Calculated properties

Formula & Symmetry & Functional & Result \\
\hline
N$_{2}$STh$_{2}$ & P$\bar{3}$m1 & r2SCAN & elastic constant (C11) 224 GPa; elastic constant (C12) 111 GPa; elastic constant (C13) 79.3 GPa; elastic constant (C33) 189 GPa; elastic constant (C44) 76.8 GPa; elastic constant (C14) -3.0 GPa \\
AuRh$_{5}$Se$_{8}$ & F$\bar{4}$3m & r2SCAN & nearest neighbours (Rh–Se) 2.43 Å; nearest neighbours (Au–Se) 2.52 Å \\